Calculations on tetragonal BaPtSn₃ [I4mm] with PBEsol yield an electron-phonon-coupling-weighted log-average phonon energy of 10.2 meV and a λ⟨ω²⟩ of 48 meV².